Within DFT (r2SCAN), hexagonal palladium indium germanide PdIn6Ge2 in P-62m is found to have an average net Bader charge per Pd atom of -0.89 e, an average net Bader charge per In atom of 0.35 e and an average net Bader charge per Ge atom of -0.60 e.